Computed values

When diffusion of the Si vacancy along the coincidence interface of Si-terminated CoSi2(111) with Ru(0001) (near-coincidence match 7:13, rotated through 5.2°, Ru layer strained in plane by 2% and 2%) is calculated with RPBE (remark: the same calculation in r2SCAN missed its lab check; an idealized interface), the barrier height for diffusive migration along [-101] is 1.15 eV, the barrier height for diffusive migration along [1-21] is 1.15 eV, the excess migration barrier over bulk for the easiest direction is -0.49 eV and the migration barrier in the easiest direction minus the bulk's, plus the segregation energy is -0.93 eV.
When the reaction CHBrI2(g) + e⁻ → CHBrI⁺(g) + I(g) + 2e⁻ is calculated with CCSD(T)//ωB97X-D3(BJ), the reaction threshold energy from thermochemistry at 0 K is 9.78 eV.
We ran r²SCAN on interstitial copper in dititanium nitride (Ti2N) (P42/mnm, No. 136) (remark: not checked against measurements) and found that its heat of solution of Cu from bulk copper is 3.39 eV.
We ran transition-state theory with Eckart tunneling on CCSD(T)//ωB97X-D3(BJ) on the gas-phase abstraction ScCl3 + CH3 → ScCl2 + CH3Cl (remark: not checked against measurements; in ωB97M-V at 300 °C it's limited by the products' separation, so only an upper bound; its basis overbinds saddles with such heavy atoms, so the barrier is probably too low) and found that its common logarithm of the high-pressure limiting rate coefficient in cm³ molecule⁻¹ s⁻¹ at 100 °C is -33.4, its common logarithm of the high-pressure limiting rate coefficient in cm³ molecule⁻¹ s⁻¹ at 200 °C is -28.4, its common logarithm of the high-pressure limiting rate coefficient in cm³ molecule⁻¹ s⁻¹ at 300 °C is -25.2 and its common logarithm of the high-pressure limiting rate coefficient in cm³ molecule⁻¹ s⁻¹ at 400 °C is -22.9.
When a substitutional tin impurity paired with interstitial nitrogen in elemental silicon-I (charge -1, atom: Si with 1 N at 1.74 Å, 2 Si at 2.33 Å and 1 Sn at 2.61 Å, 1.7 Å from the defect) is calculated with PBEsol ΔSCF on r²SCAN geometries (remark: such values missed their lab check; one k-point can split like atoms by about 0.3 eV; the frozen core may make Si's shifts 10 to 20% too large), the Si 2p XPS chemical shift relative to the defect-free host is 0.23 eV.
We ran RPBE//rev-vdW-DF2 on TiCl4 adsorbed on the (110) facet of Al3Ti with Al as the terminating layer (remark: the same calculation in rev-vdW-DF2 missed its lab check) and found that its adsorption energy E_ads (negative = bound) is -1.07 eV and its formation energy (reference species: Ti(s), HCl(g), H2(g)) is -5.74 eV.
We ran rev-vdW-DF2//r²SCAN+rVV10 on the reaction HCl(g) → Cl(surface) + 1/2 H2(g) on initially bare Ag(111), after adsorbing 1.2 Cl per nm² (0.86 nm² cell) (remark: r2SCAN+rVV10 missed its lab check) and found that its mean energy change of the reaction on going from zero to this coverage is -0.79 eV.
We ran r²SCAN+rVV10 on isolated Ti adatom on an unsupported 1T-HfS2 monolayer (remark: not checked against measurements) and found that its E_f^0 referenced to hcp titanium is 0.68 eV.
We ran ωB97M-V/SMD//B3LYP-D4 on the first transition state in the aqueous cleavage of the Sb-O bond of Sb(OH)2-OSb(OH)2 (a cluster model of the native oxide of a III-V compound of Sb) by water (3 further explicit waters, in pure water, associative path; at this point: Sb-O forms) and found that its Wiberg bond index of the Sb–O bond to the leaving group is 0.69, its IAO net charge q(Sb) of the central atom is 1.60 e, its IAO partial charge of the leaving oxygen atom is -0.99 e and its Sb-O Wiberg bond order (forming bond) is 0.05.
When the reaction Zr* + 4 F* + 3 H2(g) → Zr vacancy + ZrH3F(g) + 3 HF(g) at a top Zr atom (originally bonded to 6 F) on β-ZrF4 (100) surface (1.54 nm^2 surface supercell) is calculated with RPBE//r²SCAN+rVV10 (remark: r2SCAN+rVV10 missed its lab check on which materials etch), the overall reaction energy, normalized per atom removed is 7.33 eV.
We ran harmonic transition-state theory on RPBE//rev-vdW-DF2 on the reaction Al(CH3CH(CH2)CH3)2(Cp)* → Al(CH3CH(CH2)CH3)(Cp)* + CH3CH(CH2)CH3* on Al-terminated γ-TiAl(110) (remark: the saddle has no imaginary mode on a rigid slab; the reactant is unbound in this method, so this means little) and found that its base-10 logarithm of the forward reaction rate constant in s⁻¹ at 200 °C is 11.8, its base-10 logarithm of the forward reaction rate constant in s⁻¹ at 300 °C is 11.9 and its base-10 logarithm of the forward reaction rate constant in s⁻¹ at 400 °C is 12.0.
When the reaction (Cp)* → CHCHCHCHCH* on Ni(111) is calculated with rev-vdW-DF2 (remark: this method missed its lab check), the activation energy from the adsorbed reactant is 0.90 eV.
When gaseous Ru(CO)3(thf)⁺ (doublet, cation of: tricarbonyl(tetrahydrofuran)ruthenium) is calculated with ωB97X-D3(BJ), the q_Hirshfeld(Ru) is 0.38 e, the lowest CO ligand charge (Hirshfeld) is 0.05 e, the highest Hirshfeld charge on any carbonyl ligand is 0.13 e, the Hirshfeld charge on the tetrahydrofuran ligand is 0.32 e, the Hirshfeld atomic spin population of ruthenium is 0.98 and the lowest Hirshfeld ligand spin population ρ_s(CO) is 0.00.
When a surface Si atom (bonded to 4 Ni and Si, and to Si of the adsorbate; 0.1 Å above the adsorbate-free surface's top heavy atom) beside intact adsorbed SiH3 on clean NiSi(010) surface (indexed in Pnma with b as the shortest axis) (at a coverage of 0.89/nm²) is calculated with r²SCAN ΔSCF on r²SCAN+rVV10 geometries (remark: its lab check passed, but had no case like this; the thin slab distorts; the surface is metastable, as it has a lower form; at best metastable, as a reacted form is lower), the E_B(Si 2p3/2) (E_F = 0, calibrated to one experimental line) is 99.24 eV, the ΔE_B(Si 2p3/2) relative to the substrate line is -0.33 eV, the initial-state Si 2p3/2 chemical shift referenced to the substrate signal is -0.26 eV and the Si 2p3/2 core-level shift from the substrate line (final-state part only) is -0.07 eV.
When a slab model of the tetragonal HfO2 (001) surface (P42/nmc, free-standing, 6 cation layers) (indices for (a, b, c) = (3.6, 3.6, 5.2) Å, 2 HCl(ads) per 25 Å² on each side) is calculated with one-shot HSE06 on r²SCAN+rVV10 orbitals and geometries (remark: not checked against measurements), the E_surf (mean of both faces, relative to the crystal and free HCl at 0 K) is -0.1 J m-2, the energy with respect to the bulk monoclinic (P21/c) phase and isolated HCl at 0 K is 141.3 meV per cation, the relative energy of the parent bulk polymorph, referenced to bulk monoclinic P21/c is 155.5 meV per cation and the ΔE per adsorbed HCl with respect to the clean film (negative when adsorption is favored) is -1.100 eV.
We ran HSE06 (relaxed in HSE06) on nitrogen incorporated in place of oxygen in an amorphous In-Ga-O network (In-to-Ga ratio of 2 to 1) (on O site, pre-defect bond distances to Ga/In/In = 1.90/2.03/2.18 Å, E_C − E_F = 0, w.r.t. ½N2 and ½O2) (remark: a learned potential made the glass; not checked against measurements, and a related check on crystals missed; one site in one model) and found that its E^f (q = +1) is 4.89 eV, its E^f (q = 0) is 4.73 eV and its E^f (q = -1) is 4.65 eV.
When the aqueous [Co(NH3)2(H2O)4]²⁺ ion (six-coordinate octahedral, total spin 3/2) is calculated with ωB97M-V/SMD//B3LYP-D4 with no outer waters, the IAO partial charge of Co is 1.41 e, the mean charge on an ammine (NH3) ligand from intrinsic atomic orbital analysis is 0.13 e, the average IAO charge per water ligand is 0.08 e, the IAO partial charge of the most positively charged hydrogen atom is 0.433 e and the spin population at the Co center is 2.79.
When the 24 Zn atoms in amorphous InGaZnO4 of low density (4.75 g/cm³) (defect-free, quenched sample 5) is calculated with r²SCAN with semicore states (remark: such values missed their lab check; a learned potential made the glass), the overall mean magnitude of the ⁶⁷Zn NMR quadrupolar coupling C_Q is 24.9 MHz and the mean abs(C_Q) of ⁶⁷Zn (23 sites, Zn–O CN = 4) is 23.8 MHz.
When the gas-phase dissociative ionization e⁻ + Mo(NtBu)(NMe2) → Mo(NMe2)⁺ + NtBu + 2 e⁻ is calculated with ωB97M-V//ωB97X-D3(BJ) (remark: not checked against measurements), the reaction threshold energy from thermochemistry at 0 K is 10.74 eV.
We ran PBE0-D3(BJ) on gaseous Zr(vinyl)4 and found that its molecular dipole is 0.01 D, its E(HOMO) is -7.09 eV, its theoretical energy difference between the LUMO and the HOMO is 5.92 eV, its ZPVE is 425.7 kJ mol⁻¹, its standard molar entropy at 298 K is 493 J/(mol K) and its harmonic wavenumber of the strongest infrared band is 546 1/cm.
When fluorine incorporated in place of oxygen in an amorphous In-Zn-O network (In-to-Zn ratio of 1 to 3) (O site, originally CN = 4 with r(O–Zn) = 1.92, 1.96, 1.99, 2.02 Å) is calculated with HISS (remark: a learned potential made the glass; not checked against measurements; one site in one model; includes a lasting rearrangement of the glass), the transition level (+/−) below E_c is -1.20 eV.
When a single interstitial In atom in a-Si4O5N2 (ε_F = E_g/2, referenced to the VBM) is calculated with DD-PBE0 on r²SCAN geometries (remark: not checked against measurements; a learned potential made the glass), the energetically favoured charge state is 1 e.
We ran r²SCAN-D4//ωB97X-D3(BJ) on gaseous Mo(NtBu)Me2 (name: (tert-butylimido)dimethylmolybdenum) (remark: the singlet is spin-contaminated, so the true gap may differ much) and found that its E(singlet) − E(triplet) is 0.27 eV.
We ran ωB97M-V//r²SCAN+rVV10 on the reaction O-H* + MoO2Cl2 → O-MoO2Cl* + HCl at a full inhibitor layer of butanethiol (bound by BuSH + OH* → C4H9S* + H2O; 4.1 per nm²), less one molecule per cell, on amorphous WO3 with 4.1 × 10¹⁴ OH/cm² (model of W native oxide) (simulation cell cross-section 1.46 nm²) (remark: not checked against measurements; one patch of a glass that a learned potential made) and found that its E_TS − E(separated reactants) is 0.42 eV, its activation barrier relative to the adsorbed state is 1.31 eV, its increase in TS energy caused by the inhibitor, relative to the uninhibited surface, each at its best site is 0.62 eV, its E(adsorbed products) − E(separated reactants) is -1.04 eV and its reaction energy including product desorption, relative to the separated reactants is -0.67 eV.